Simulation summary

Within r2SCAN meta-GGA, YSc2S3 [P-3m1] is found to have an electronic DOS in a window of about ±0.2 eV centered on the Fermi energy of 0.473 states/eV per atom, a Hill shear modulus of 55.89 GPa, an aggregate Young's modulus Y (VRH) of 142.1 GPa, an elastic stiffness c11 of 173.2 GPa, an elastic stiffness c12 of 54.66 GPa and an elastic stiffness c13 of 81.37 GPa.
Within MGGAC, InTi₅ [P-62m, hexagonal] (-0.5% biaxial strain in the (0001) plane) is found to have an electronic DOS in a window of about ±0.2 eV centered on the Fermi energy of 0.717 states/eV per atom.
Ir₂LaB₂N [I4/mmm, tetragonal] was studied in HSE03, where its electronic DOS in a window of about ±0.2 eV centered on the Fermi energy equals 0.114 states/eV per atom, its Hill shear modulus equals 105.4 GPa, its aggregate Young's modulus Y (VRH) equals 276.6 GPa, its elastic stiffness c11 equals 358.3 GPa, its elastic stiffness c12 equals 197.7 GPa and its elastic stiffness c13 equals 181.5 GPa.
Within GGA-PBEsol, ZnPtHfSc [P4mm, tetragonal] (remark: doubtful) is found to have an electronic DOS in a window of about ±0.2 eV centered on the Fermi energy of 0.522 states/eV per atom and an average electron speed at the Fermi level of 3.819 10⁵ m/s.